crystal; symmetry; system; method; remark; result
4H-SiC; P63mc; Si on C's site next to interstitial F, on the hexagonal site of C, net spin 0 μB at charge +1 and 1 μB at charge 0, in a metastable form at charge +1; r²SCAN; "one charge is never the lowest (negative U); one vibration describes it poorly; from an extrapolated curve; such values missed their lab check"; Huang Rhys factor (charge 0, from the geometry of charge +1) 48
alpha-quartz silicon dioxide; -; Zr_Si–Oᵢ, total magnetization (μB): 1 for q = -1, 0 for q = -2, metastable minimum for q = -2; DD-r2SCAN; "one vibration describes it poorly; such values missed their lab check"; "Huang Rhys factor (charge -1, from the geometry of charge -2) 51; effective phonon energy (charge -1, along the -1/-2 configuration coordinate) 45 meV; Huang Rhys factor (charge -2, from the geometry of charge -1) 41; effective phonon energy (charge -2, along the -1/-2 configuration coordinate) 57 meV"
rutile stannic oxide; -; S_O center, total magnetization (μB): 0 for q = +2, 1 for q = +1, metastable minimum for q = +2; DD-r2SCAN; "one charge is never the lowest (negative U); a lower electronic state was found; one vibration describes it poorly; such values missed their lab check"; "Huang Rhys factor (charge +2, from the geometry of charge +1) 36; effective phonon energy (charge +2, along the +2/+1 configuration coordinate) 62 meV; effective phonon energy (charge +1, along the +2/+1 configuration coordinate) 31 meV"
fluorite calcium fluoride; -; V_Ca center, M_tot = 0 μ_B at q = 0, M_tot = 1 μ_B at q = -1; HISS; "a lower electronic state was found; one vibration describes it poorly; such values missed their lab check"; "Huang Rhys factor (charge 0, from the geometry of charge -1) 120; effective phonon energy (charge 0, along the 0/-1 configuration coordinate) 27 meV; Huang Rhys factor (charge -1, from the geometry of charge 0) 150; effective phonon energy (charge -1, along the 0/-1 configuration coordinate) 39 meV"
wurtzite aluminum nitride; -; Si_Al–V_N, M_tot = 0 μ_B at q = -2, M_tot = 1 μ_B at q = -3; HISS; "one charge is never the lowest (negative U); one vibration describes it poorly; such values missed their lab check"; "Huang Rhys factor (charge -2, from the geometry of charge -3) 23; effective phonon energy (charge -2, along the -2/-3 configuration coordinate) 44 meV; Huang Rhys factor (charge -3, from the geometry of charge -2) 33; effective phonon energy (charge -3, along the -2/-3 configuration coordinate) 36 meV; emission width at 0 K (hole capture at charge -3) 0.40 eV"
sinoite (disilicon dinitride oxide); -; P_Si center, M_tot = 0 μ_B at q = -1, M_tot = 1 μ_B at q = -2; DD-r2SCAN; "it has rearranged away from the named sites; one charge is never the lowest (negative U); one vibration describes it poorly; such values missed their lab check"; "Huang Rhys factor (charge -1, from the geometry of charge -2) 43; effective phonon energy (charge -1, along the -1/-2 configuration coordinate) 58 meV; effective phonon energy (charge -2, along the -1/-2 configuration coordinate) 26 meV; emission width at 0 K (hole capture at charge -2) 0.58 eV"
monoclinic ZrO2; P21/c; C on O's site, on the O site with 3 Zr neighbours at a mean 2.09 Å, net spin 1 μB at charge +5 and 0 μB at charge +4, in a metastable form at charge +5; DD-r2SCAN; "it has rearranged away from the named sites; one charge is never the lowest (negative U); one vibration describes it poorly; such values missed their lab check"; "Huang Rhys factor (charge +5, from the geometry of charge +4) 25; effective phonon energy (charge +5, along the +5/+4 configuration coordinate) 82 meV; Huang Rhys factor (charge +4, from the geometry of charge +5) 39; effective phonon energy (charge +4, along the +5/+4 configuration coordinate) 45 meV; emission width at 0 K (electron capture at charge +5) 0.46 eV"
h-BN; P63/mmc; Si on B's site, net spin 0 μB at charge +1 and 1 μB at charge 0; r²SCAN; "one vibration describes it poorly; such values missed their lab check"; "Huang Rhys factor (charge +1, from the geometry of charge 0) 40; effective phonon energy (charge +1, along the +1/0 configuration coordinate) 42 meV; effective phonon energy (charge 0, along the +1/0 configuration coordinate) 25 meV; emission width at 0 K (hole capture at charge 0) 0.44 eV"
hexagonal lanthana; P3̄m1; C_La center, total magnetization (μB): 1 for q = 0, 0 for q = -1, metastable minimum for q = 0; HISS; "it has rearranged away from the named sites; one charge is never the lowest (negative U); one vibration describes it poorly; such values missed their lab check"; "Huang Rhys factor (charge 0, from the geometry of charge -1) 59; effective phonon energy (charge 0, along the 0/-1 configuration coordinate) 33 meV; Huang Rhys factor (charge -1, from the geometry of charge 0) 42; effective phonon energy (charge -1, along the 0/-1 configuration coordinate) 47 meV"
cubic gallium(III) arsenide; -; N_As–V_As, total magnetization (μB): 1 for q = 0, 0 for q = -1, metastable minimum for q = 0; DD-r2SCAN; "one charge is never the lowest (negative U); one vibration describes it poorly; from an extrapolated curve; such values missed their lab check"; Huang Rhys factor (charge 0, from the geometry of charge -1) 55
wurtzite zinc(II) oxide; -; P_O center, M_tot = 0 μ_B at q = +7, M_tot = 1 μ_B at q = +6; HISS; "it has rearranged away from the named sites; the same atoms are lower as another defect; an unsure charge correction; one vibration describes it poorly; from an extrapolated curve; such values missed their lab check"; Huang Rhys factor (charge +6, from the geometry of charge +7) 49
cubic magnesia; Fm3̄m; N_O center, M_tot = 0 μ_B at q = +3, M_tot = 1 μ_B at q = +2; HSE; "it has rearranged away from the named sites; a lower electronic state was found; one charge is never the lowest (negative U); one vibration describes it poorly; such values missed their lab check"; "Huang Rhys factor (charge +3, from the geometry of charge +2) 28; effective phonon energy (charge +3, along the +3/+2 configuration coordinate) 72 meV; Huang Rhys factor (charge +2, from the geometry of charge +3) 100; effective phonon energy (charge +2, along the +3/+2 configuration coordinate) 41 meV"
HfZrO4; Pc; Rh on Hf's site, net spin 1 μB at charge -2 and 0 μB at charge -3, in a metastable form at charge -3; HISS; "a lower electronic state was found; one vibration describes it poorly; such values missed their lab check"; "Huang Rhys factor (charge -2, from the geometry of charge -3) 47; effective phonon energy (charge -2, along the -2/-3 configuration coordinate) 26 meV; Huang Rhys factor (charge -3, from the geometry of charge -2) 38; effective phonon energy (charge -3, along the -2/-3 configuration coordinate) 32 meV"
monoclinic IGZO; P2/m; Si_Ga–Fᵢ, ordered cations, spin moment of 1 μB in the +1 charge state and 0 μB in the 0 charge state, with the 0 state in a metastable geometry; r²SCAN; "the same atoms are lower as another defect; one vibration describes it poorly; one charge would lose its carrier to a band; from an extrapolated curve; such values missed their lab check"; Huang Rhys factor (charge +1, from the geometry of charge 0) 23
zinc-blende InP; F-43m; interstitial P, net spin 0 μB at charge +1 and 1 μB at charge 0; HISS; "a lower electronic state was found; one vibration describes it poorly; such values missed their lab check"; "Huang Rhys factor (charge +1, from the geometry of charge 0) 57; effective phonon energy (charge +1, along the +1/0 configuration coordinate) 15 meV; effective phonon energy (charge 0, along the +1/0 configuration coordinate) 13 meV"
monoclinic gallium(III) oxide; -; P_O center, on the O site with 4 Ga neighbours at a mean 2.01 Å, and after taking an electron on the O site with 3 Ga neighbours at a mean 1.87 Å, net spin 0 μB at charge +7 and 1 μB at charge +6; DD-r2SCAN; "it has rearranged away from the named sites; the same atoms are lower as another defect; one charge is never the lowest (negative U); an unsure charge correction; one vibration describes it poorly; from an extrapolated curve; such values missed their lab check"; Huang Rhys factor (charge +6, from the geometry of charge +7) 89
wurtzite gallium(III) nitride; -; F_N–Hᵢ, M_tot = 0 μ_B at q = +3, M_tot = 1 μ_B at q = +2; HSE; "one charge is never the lowest (negative U); the pair isn't bound at some charges; one vibration describes it poorly; such values missed their lab check"; "Huang Rhys factor (charge +3, from the geometry of charge +2) 39; effective phonon energy (charge +3, along the +3/+2 configuration coordinate) 29 meV; effective phonon energy (charge +2, along the +3/+2 configuration coordinate) 27 meV; emission width at 0 K (hole capture at charge +2) 0.49 eV"
c-silicon; -; Zn_Si–Oᵢ, M_tot = 1 μ_B at q = -1, M_tot = 0 μ_B at q = -2; r²SCAN; "the pair isn't bound at some charges; one vibration describes it poorly; such values missed their lab check"; "Huang Rhys factor (charge -1, from the geometry of charge -2) 13; effective phonon energy (charge -1, along the -1/-2 configuration coordinate) 21 meV; Huang Rhys factor (charge -2, from the geometry of charge -1) 11; effective phonon energy (charge -2, along the -1/-2 configuration coordinate) 24 meV; emission width at 0 K (hole capture at charge -2) 0.08 eV"
cubic zinc telluride; -; V_Zn center, M_tot = 0 μ_B at q = 0, M_tot = 1 μ_B at q = -1; r²SCAN; "the spin is unsure; one vibration describes it poorly; one charge would lose its carrier to a band; from an extrapolated curve; such values missed their lab check"; Huang Rhys factor (charge 0, from the geometry of charge -1) 44
α-quartz germania; -; Mg_Ge center, total magnetization (μB): 4 for q = +2, 3 for q = +1, metastable minimum for q = +1; r²SCAN; "it has rearranged away from the named sites; the same atoms are lower as another defect; the spin is unsure; one charge would lose its carrier to a band; one vibration describes it poorly; from an extrapolated curve; such values missed their lab check"; Huang Rhys factor (charge +2, from the geometry of charge +1) 14
zinc-blende ZnS; F-43m; vacancy of Zn, net spin 0 μB at charge 0 and 1 μB at charge -1; DD-r2SCAN; "one charge is never the lowest (negative U); one vibration describes it poorly; from an extrapolated curve; such values missed their lab check"; Huang Rhys factor (charge 0, from the geometry of charge -1) 29